Calculated properties

CsHoCdTe3 (space group Cmcm)
functional: Boltzmann equation in r2SCAN+rVV10
share of the lattice thermal conductivity that is tunnelling between modes at 300 K by the Boltzmann equation in r2SCAN: 6.76 %
ratio of the lattice thermal conductivity in r2SCAN with dispersion forces at 300 K in the best direction to that in the worst: 3.49
lattice thermal conductivity in r2SCAN with dispersion forces at 300 K in the worst direction: 0.46 W/(m K)
mean width of the phonons, as a share of their frequency, in r2SCAN with dispersion forces at 300 K: 2.1 %
mean lattice thermal conductivity at 300 K by the Boltzmann equation in r2SCAN: 1.08 W/(m K)

monoclinic SrSbBr (space group P21/m)
functional: Boltzmann equation in r2SCAN+rVV10
share of the lattice thermal conductivity that is tunnelling between modes at 300 K by the Boltzmann equation in r2SCAN: 4.54 %
mean width of the phonons, as a share of their frequency, in r2SCAN with dispersion forces at 300 K: 1.5 %

cubic OsSn (space group P213)
functional: Boltzmann equation in r2SCAN
share of the lattice thermal conductivity that is tunnelling between modes at 300 K by the Boltzmann equation in r2SCAN: 3.53 %
ratio of the best direction's lattice thermal conductivity to the worst's at 300 K by the Boltzmann equation in r2SCAN: 1.00
lattice thermal conductivity in its worst direction at 300 K by the Boltzmann equation in r2SCAN: 3.41 W/(m K)
mean width of the phonons, as a share of their frequency, at 300 K by the Boltzmann equation in r2SCAN: 1.46 %
mean lattice thermal conductivity at 300 K by the Boltzmann equation in r2SCAN: 3.41 W/(m K)
mean lattice thermal conductivity in r2SCAN at 300 K in grains of 50 nm: 2.2 W/(m K)

BaC4O4 (space group I4/mcm)
functional: Boltzmann equation in r2SCAN
share of the lattice thermal conductivity that is tunnelling between modes at 300 K by the Boltzmann equation in r2SCAN: 4.85 %
ratio of the best direction's lattice thermal conductivity to the worst's at 300 K by the Boltzmann equation in r2SCAN: 1.47
lattice thermal conductivity in its worst direction at 300 K by the Boltzmann equation in r2SCAN: 3.05 W/(m K)
mean width of the phonons, as a share of their frequency, at 300 K by the Boltzmann equation in r2SCAN: 2.67 %
mean lattice thermal conductivity in r2SCAN at 300 K: 3.53 W/(m K)